[r2SCAN with HSE06 band edges] Sr₂TaN₃ in Cmc2₁, #36, C_N defect, 4a site at x = 0, y = 0.39, z = 0.13, growth conditions giving the lowest defect formation energy: defect formation enthalpy with the Fermi energy at midgap = 1.59 eV
[r2SCAN with HSE06 band edges] alpha-B, V_B defect, Wyck. 18h, x/a = 0.14, y/b = 0.86, z/c = 0.14, allowed chemical potentials that minimize the defect's E_f: defect formation enthalpy with the Fermi energy at midgap = 2.82 eV